a collision-limit estimate on PBE0-D3(BJ) predicts that the gas-phase reaction PMe2(hmds) → PMe2 + hmds (hmds: bis(trimethylsilyl)amido) (remark: not checked against measurements) has a log10 of the upper-bound first-order rate constant (s⁻¹) in the high-pressure limit at 200 °C of -15.1, a log10 of the upper-bound first-order rate constant (s⁻¹) in the high-pressure limit at 300 °C of -8.8 and a log10 of the upper-bound first-order rate constant (s⁻¹) in the high-pressure limit at 400 °C of -4.5.